Calculated properties

## Rb2MnHgCl6 in R-3
PBEsol+DMFT results
remark: not the ground state
largest lasting moment of a d shell in the paramagnet: 4.826 μB
largest instantaneous moment of a d shell: 4.845 μB

## ordered Cd0.6Zn0.4Se0.8Te0.2 in R3m, rhombohedral, neutral vacancy on the Zn sublattice (V_Zn) (next to 4 Se), 40-atom cell
DFT (LDA) results
remark: doubtful: the moment doesn't fit the electron count, so bands are partly filled on this k-mesh
net spin moment of the cell: 0.685 μB
largest spin moment on one atom: 0.107 μB

## Mn2Fe5Co intermetallic in P3m1, trigonal, (11-20) surface plane, 4.9 Å film
DFT-HSE06 results
remark: doubtful: the cells may differ in a second way, such as a distortion that only some of them made, so their differences needn't come from the stated change
net moment: 3.07 μB/atom

## NbMoNi2Al4 intermetallic in P-4m2, tetragonal, neutral Ni-on-Al antisite defect (Ni_Al) (next to 4 Al, 4 Nb and 4 Ni), 32-atom cell
DFT-HSE06 results
density of states within about 0.4 eV of the Fermi level: 0.564 states/eV per atom

## Sr2GaSbP in P21/m
DFT-r2SCAN results
volume: 30.4 Å³/atom

## SrZrSb2O8 in Cmmm, orthorhombic
SevenNet-l3i5+D3(BJ) (machine-learned potential) results
energy of formation: -2.17 eV/atom

## BaCaZn intermetallic in C2/m, monoclinic
DFT-r2SCAN results
energy of formation: -0.11 eV/atom

## Ga2B5P6Sb in R3m, neutral Ga-on-B antisite (site 1 of 5), 42-atom cell, from the pure elements
DFT (LDA) results
remark: doubtful: it includes the strain energy of another functional's geometry
defect formation energy: -0.52 eV

## TlNi3O6 (thallium nickel oxide) in C2/m, monoclinic, (010) surface plane, 12.7 Å film
DFT-PBEsol results
density of states within about 0.2 eV of the Fermi level: 0.439 states/eV per atom
spin polarisation near the Fermi level: -33.10 %
largest spin moment on one atom: 0.578 μB

## Ag5SnSe6 (silver tin selenide) in C2/m, monoclinic, (010) surface plane, 5.8 Å film
PET-OMat-S (machine-learned potential) results
surface energy: 0.38 J/m2

## Sc2Hf2Zr in R-3m, neutral Hf interstitial, 35-atom cell, from the pure elements
DFT-r2SCAN results
remark: doubtful: a label or description may not fit the structure that was computed
defect formation energy: 2.41 eV

## CaMgRu2O6 (calcium magnesium ruthenium oxide) in P312, trigonal
LDA+SOC results
remark: not the ground state
net moment: 0.00 μB/atom

## ScPbIO6 in P312, trigonal, neutral H in an interstitial position (H_i), 27-atom cell, from the pure elements
MACE-MPA-0 (machine-learned potential) results
defect formation energy: -0.77 eV

## KMnF3 (potassium manganese fluoride), (100) thin film, about 9 Å thick, with H for the outermost F
PBEsol+DMFT results
largest lasting moment of a d shell in the paramagnet: 4.915 μB
largest instantaneous moment of a d shell: 4.923 μB

## PdAl2 intermetallic in Fm-3m, cubic, Pt at the Pd position (Pt_Pd), 25% Pt
SCAN results
remark: doubtful
density of states within about 0.4 eV of the Fermi level: 0.313 states/eV per atom

## beta1-Cu3Al, Li at the Cu position (Li_Cu) (next to 4 Al and 4 Cu), 16.7% Li
DFT-r2SCAN results
density of states within about 0.4 eV of the Fermi level: 0.258 states/eV per atom

## CsCl-type PdCu, Mg at the Cu position (Mg_Cu), 1 in 16
DFT (LDA) results
remark: doubtful
density of states within about 0.4 eV of the Fermi level: 0.880 states/eV per atom

## Zr3AlC (zirconium aluminum carbide) in Cmcm, orthorhombic
DFT-PBEsol results
volume: 17.7 Å³/atom

## Ir2AuZn3 intermetallic in P4/mmm, tetragonal, (110) surface plane, 8.7 Å film
DFT-HSE06 results
density of states within about 0.2 eV of the Fermi level: 0.294 states/eV per atom

## zinc-blende GaSb in F-43m, Ir substituting for Ga, 1 in 16
DFT-HSE06 results
remark: doubtful
substitution energy: 2.06 eV

## YNi2Cu4 in I4/mmm
DFT-PBEsol results
bulk modulus: 147 GPa

## ordered Zr0.25Ti0.75Zn2 in P3m1, trigonal, neutral vacancy on the Ti sublattice (V_Ti) (next to 4 Ti and 12 Zn), 36-atom cell
r2SCAN+D3(BJ)-ATM results
density of states within about 0.4 eV of the Fermi level: 0.469 states/eV per atom
spin polarisation near the Fermi level: -3.35 %
net spin moment of the cell: 13.84 μB
largest spin moment on one atom: 1.461 μB

## ordered NpAs0.75P0.25 in Im-3m, cubic
OFR2 results
remark: doubtful: it includes the strain energy of another functional's geometry
energy of formation: -0.53 eV/atom

## Cd2TaNbO7 (cadmium tantalum niobium oxide) in Cm, monoclinic
SevenNet-0 (machine-learned potential) results
energy of formation: -2.17 eV/atom

## V5Al3 intermetallic in I-4m2, tetragonal, (100) surface plane, 9.2 Å film
optPBE-vdW results
remark: doubtful: it includes the strain energy of another functional's geometry
surface energy: 2.25 J/m2

## Sc4AuSe3 in P2/c, (010) surface, 7.7 Å film
HISS results
remark: doubtful: it includes the strain energy of another functional's geometry
surface energy: 1.33 J/m2

## Ti5Co3Al2 intermetallic in P4/mmm, tetragonal, (110) surface plane, 8.1 Å film
BEEF-vdW results
net moment: 0.07 μB/atom

## TiSnS3Se in Cm, monoclinic, atomically thin sheet, 1 layer
DFT-r2SCAN results
remark: doubtful: it includes the strain energy of another functional's geometry
energy of formation: -0.90 eV/atom

## MgC2 (magnesium carbide) in P42/mnm, tetragonal, Cl at the Mg position (Cl_Mg), 1 in 16
r2SCAN0 results
remark: doubtful
calculated widest gap near the Fermi level: 2.371 eV

## CaTaIr intermetallic in P4/nmm, tetragonal
PET-MAD-S 1.6 (machine-learned potential) results
energy of formation: -0.48 eV/atom

## Zr3Ta2C5 (zirconium tantalum carbide) in C2/m, monoclinic
HSEsol+SOC results
density of states within about 0.4 eV of the Fermi level: 0.211 states/eV per atom

## Sc8Ag3AuHg2Al2 in Cm
DFT-HSE06 results
density of states within about 0.4 eV of the Fermi level: 0.523 states/eV per atom
energy of mixing from Sc4Ag2HgAl and Sc4Au2HgAl in the R-3m structure: -1.724 meV/atom